Calculated properties

trigonal ordered Mg<sub>0.5</sub>Zn<sub>0.5</sub>S (space group No. 156), +1% uniaxial deformation along [1-100] by vdW-DF-cx -> energy relative to the unstrained cell 0.366 meV/atom, uniaxial stress, positive in tension 0.584 GPa